melt-quenched amorphous In₂O₃, point defect Pt_In, mean over sites; DFT-HSE06 (remark: this method failed its lab check; a learned potential made the glass); effective correlation energy U for charge state 0: -0.53 eV
melt-quenched amorphous La₂Hf₂O₇, point defect Nᵢ, mean over sites; DFT-HSE06 (remark: this method failed its lab check; a learned potential made the glass); effective correlation energy U for charge state 0: 0.10 eV; effective correlation energy U for charge state -1: 0.78 eV; effective correlation energy U for charge state -2: -0.87 eV
melt-quenched amorphous HfO₂, point defect Si_Hf, mean over sites; DFT-HSE06 (remark: this method failed its lab check; a learned potential made the glass; only 2 of 6 sites gave a value); effective correlation energy U for charge state -1: -0.74 eV
melt-quenched amorphous La₂O₃, point defect Alᵢ, mean over sites; DFT-HSE06 (remark: this method failed its lab check; a learned potential made the glass; only 1 of 4 sites gave a value); effective correlation energy U for charge state +2: -0.93 eV
melt-quenched amorphous Ta₂O₅, point defect Nᵢ, mean over sites; DFT-HSE06 (remark: this method failed its lab check; a learned potential made the glass); effective correlation energy U for charge state 0: 0.63 eV; effective correlation energy U for charge state -1: 0.26 eV; effective correlation energy U for charge state -2: -0.93 eV
melt-quenched amorphous ZrSiO₄, point defect Ge_Si, mean over sites; DFT-HSE06 (remark: this method failed its lab check; a learned potential made the glass); effective correlation energy U for charge state -1: -1.70 eV
melt-quenched amorphous Si₂N₂O, point defect Nb_Si, mean over sites; DFT-HSE06 (remark: this method failed its lab check in oxides; a learned potential made the glass); effective correlation energy U for charge state 0: 1.03 eV
melt-quenched amorphous GeO₂, point defect Nb_Ge, mean over sites; DFT-HSE06 (remark: this method failed its lab check; a learned potential made the glass); effective correlation energy U for charge state 0: -0.05 eV
melt-quenched amorphous InGaZnO₄, point defect Va_Zn, mean over sites; DFT-HSE06 (remark: this method failed its lab check; a learned potential made the glass); effective correlation energy U for charge state -1: -0.54 eV
melt-quenched amorphous Hf₂Si₂N₂O₅, point defect Si_O, mean over sites; DFT-HSE06 (remark: this method failed its lab check in oxides; a learned potential made the glass); effective correlation energy U for charge state +1: -0.72 eV; effective correlation energy U for charge state 0: 1.12 eV; effective correlation energy U for charge state -1: -0.07 eV
melt-quenched amorphous TeO₂, point defect Ge_Te, mean over sites; DFT-HSE06 (remark: this method failed its lab check; a learned potential made the glass; only 2 of 6 sites gave a value); effective correlation energy U for charge state -1: -1.43 eV
melt-quenched amorphous HfSiO₄, point defect Sb_Hf, mean over sites; DFT-HSE06 (remark: this method failed its lab check; a learned potential made the glass); effective correlation energy U for charge state 0: -0.72 eV